- tetragonal CoNb4P (P4/mcc), substitutional tellurium impurity at the phosphorus site, substitution level 1/4: PET-MAD-S 1.6 (machine-learned potential) substitution energy 3.0 eV
- orthorhombic NbTe5 (Cmcm), neutral native niobium interstitial, 36-site supercell: r²SCAN+rVV10 density of states within about 0.4 eV of the Fermi level 0.329 states/eV per atom
- tetragonal PbCs2Cl2At2 (I4/mmm): HSE06 calculated band gap 3.1 eV
- tetragonal In3Sc3Y2N8 (P-4m2), neutral yttrium-on-indium antisite (site 1 of 3), 32-site supercell: r²SCAN calculated widest gap near the Fermi level 1.169 eV, calculated gap between filled and empty levels 1.169 eV
- InSb3S2Te4 (P1), neutral S-on-Te antisite (next to 1 S, 3 Sb and 2 Te), 30-atom cell, from the pure elements: rVV10 formation energy -0.4 eV
- orthorhombic Sn3Sr5 (Fmmm), substitutional silicon impurity at the tin site (8-fold site), substitution level 1/12: r²SCAN lattice constant a 12.10 Å, lattice constant b 12.11 Å, lattice constant c 16.43 Å, mean distance from the doped site to its 8 nearest neighbours 3.515 Å, change in volume per atom -1.072 %
- Sr2InSbO6 (P21/c), neutral Sr-on-Sb antisite, 40-atom cell, from the pure elements: HSE06 (remark: doubtful: it includes the strain energy of another functional's geometry) formation energy 6.9 eV
- Ga2BiSbO8 (Cmmm), neutral Ga vacancy, 48-atom cell, from the pure elements: HSE06 (remark: doubtful: it includes the strain energy of another functional's geometry) formation energy 11.4 eV